crystal  space group  case  theory  result
half-Heusler TiIrSb  F-43m  -  PET-OMAD-S+D3(BJ) (machine-learned potential)  mean atomic volume 18 A^3/atom
CdZn2HgSe3Te  Cm  -  PET-OMAD-S (machine-learned potential)  VRH shear modulus G 18.62 GPa; VRH Young's modulus 49.87 GPa; maximum phonon frequency at Γ (simulation cell) 201.8 cm^-1; ΔH_mix relative to CdZn3Se3Te (Cm) and CdHg3Se3Te (Cm) 0.584 meV atom⁻¹; Poisson's ratio (Hill) 0.339; polycrystalline longitudinal sound velocity 3.488 km/s
HfZr4  Immm  -  PET-MAD-S 1.6 (machine-learned potential)  mean atomic volume 23 A^3/atom
Sn2ZnO2Cl2  C2/m  -  r²SCAN+rVV10  ΔEf -1.4 eV/atom
MgZn2S2Se  Imm2  -  M11  theoretical electronic band gap 8.0 eV
SrCaTe6  P-4  -  HSE06  theoretical direct gap Eg,dir 1.432 eV
Cs2TlInBr4  P2/m  -  r2SCAN  ΔEf -1.5 eV/atom
PdNi2Ge4  R-3m  (0001) in-plane biaxial strain of +4.5%  PBEsol  lowest zone-center optical phonon frequency (negative if imaginary) 53.45 cm^-1